[transition-state theory on rev-vdW-DF2//r2SCAN+rVV10] bare C54-TiSi2(001), HfCl4 adsorbed, 1.57 nm² cell (remark: not checked against measurements; the slab has a lower form): Arrhenius activation energy for molecular desorption (250 °C) = 3.18 eV, lg(k_des/s⁻¹), molecular desorption, T = 150 °C = -19.8, lg(k_des/s⁻¹), molecular desorption, T = 250 °C = -12.6, lg(k_des/s⁻¹), molecular desorption, T = 350 °C = -7.7, lg(k_des/s⁻¹), molecular desorption, T = 450 °C = -4.2
[ωB97M-V without VV10//ωB97X-D3(BJ)] gaseous CuCl(NH3), name: amminechlorocopper (remark: not checked against measurements): isotropic static electronic polarizability = 7.50 Å³
[PBEsol] isolated Cu adatom on Cu(111) with in-surface Cr at a concentration of 1/4 ML (remark: the added element's arrangement is assumed): d_min(adatom–Cu) at the saddle point of the lowest-energy hopping path = 2.28 angstrom, adatom z coordinate at the saddle point of the easiest hop, with the clean surface's topmost atom at z = 0 = 1.73 angstrom, net atomic charge from Bader analysis at the saddle of the easiest hop = -0.05 e, magnitude of the adatom's Hirshfeld magnetic moment (spin only) at the easiest hop's transition state = 0.14 Bohr magnetons
[r2SCAN] amorphous InGaZnO4 with a low mass density of 5.53 g cm⁻³, O atom (bonded to 1 In and 2 Ga at 1.83 to 2.22 Å), defect-free quenched configuration #1 (remark: such values missed their lab check; a learned potential made the glass): C_Q(¹⁷O) = 4.14 MHz, quadrupolar asymmetry = 0.73